DFT results

Electrons in SrLaAgTe2S (Cmcm) was studied in r2SCAN+SOC, where its absolute Seebeck coefficient S(T = 600 K) at doping level N = 1e+18 cm⁻³ equals -533 μV K⁻¹, its absolute Seebeck coefficient S(T = 600 K) at doping level N = 1e+19 cm⁻³ equals -337 μV K⁻¹, its absolute Seebeck coefficient S(T = 600 K) at doping level N = 1e+20 cm⁻³ equals -157 μV K⁻¹ and its absolute Seebeck coefficient S(T = 600 K) at doping level N = 1e+21 cm⁻³ equals -52 μV K⁻¹.

Within r2SCAN+SOC, hole transport in BaZnOTe (P6$_{3}$mc) is found to have an absolute Seebeck coefficient S(T = 600 K) at doping level N = 1e+18 cm⁻³ of 494 μV K⁻¹, an absolute Seebeck coefficient S(T = 600 K) at doping level N = 1e+19 cm⁻³ of 300 μV K⁻¹, an absolute Seebeck coefficient S(T = 600 K) at doping level N = 1e+20 cm⁻³ of 134 μV K⁻¹ and an absolute Seebeck coefficient S(T = 600 K) at doping level N = 1e+21 cm⁻³ of 52 μV K⁻¹.

Hole transport in CaIn$_{2}$F$_{8}$ (C2/m) was studied in HSE06+SOC (remark: The holes are so heavy that they may hop rather than move in bands, which the calculation assumes), where its absolute Seebeck coefficient S(T = 600 K) at doping level N = 1e+18 cm⁻³ equals 883 μV K⁻¹, its absolute Seebeck coefficient S(T = 600 K) at doping level N = 1e+19 cm⁻³ equals 684 μV K⁻¹, its absolute Seebeck coefficient S(T = 600 K) at doping level N = 1e+20 cm⁻³ equals 486 μV K⁻¹ and its absolute Seebeck coefficient S(T = 600 K) at doping level N = 1e+21 cm⁻³ equals 288 μV K⁻¹.

Within HSE06+SOC, electrons in AuGeP (C2) is found to have an absolute Seebeck coefficient S(T = 600 K) at doping level N = 1e+18 cm⁻³ of -477 μV K⁻¹, an absolute Seebeck coefficient S(T = 600 K) at doping level N = 1e+19 cm⁻³ of -305 μV K⁻¹, an absolute Seebeck coefficient S(T = 600 K) at doping level N = 1e+20 cm⁻³ of -161 μV K⁻¹ and an absolute Seebeck coefficient S(T = 600 K) at doping level N = 1e+21 cm⁻³ of -88 μV K⁻¹.

Within HSE06+SOC, free carriers (electrons) in Na$_{3}$H$_{5}$Se$_{4}$O$_{16}$ (P-1) is found to have an absolute Seebeck coefficient S(T = 600 K) at doping level N = 1e+18 cm⁻³ of -518 μV K⁻¹, an absolute Seebeck coefficient S(T = 600 K) at doping level N = 1e+19 cm⁻³ of -322 μV K⁻¹ and an absolute Seebeck coefficient S(T = 600 K) at doping level N = 1e+20 cm⁻³ of -143 μV K⁻¹.

Free carriers (electrons) in α-PbO2-type zinc fluoride was studied in r2SCAN+SOC, where its absolute Seebeck coefficient S(T = 600 K) at doping level N = 1e+18 cm⁻³ equals -479 μV K⁻¹, its absolute Seebeck coefficient S(T = 600 K) at doping level N = 1e+19 cm⁻³ equals -284 μV K⁻¹ and its absolute Seebeck coefficient S(T = 600 K) at doping level N = 1e+20 cm⁻³ equals -113 μV K⁻¹.

Within HSE06+SOC, free carriers (electrons) in HgZnSe$_{2}$ (Pna2$_{1}$) is found to have an absolute Seebeck coefficient S(T = 600 K) at doping level N = 1e+18 cm⁻³ of -272 μV K⁻¹ and an absolute Seebeck coefficient S(T = 600 K) at doping level N = 1e+19 cm⁻³ of -112 μV K⁻¹.

Within r2SCAN+SOC, electrons in SrAg2GeS4 (I222) (remark: The undoped crystal's own electrons and holes change the coefficient by 10 μV/K or more up to 10¹⁸ per cm³ at 900 K, and the second set's often at heavier doping and lower temperature too. Those values hang on the gap, and on giving electrons and holes the same relaxation time. r2SCAN usually makes a gap too narrow. HSE06 gives these bands a gap of 1.41 eV) is found to have an absolute Seebeck coefficient S(T = 600 K) at doping level N = 1e+18 cm⁻³ of -446 μV K⁻¹, an absolute Seebeck coefficient S(T = 600 K) at doping level N = 1e+19 cm⁻³ of -257 μV K⁻¹ and an absolute Seebeck coefficient S(T = 600 K) at doping level N = 1e+20 cm⁻³ of -123 μV K⁻¹.